Calculated properties

| Formula | Symmetry | Theory | Result |
|---|---|---|---|
| GaN: GaN with 1 Si added and 2 Ga removed, in charge state −2, structure ce1e17 | - | PBEsol | energy from the start -0.53 eV |
| KYSiSe4 | P2_1, monoclinic | HSE06 hybrid DFT | calculated band gap 3.11 eV |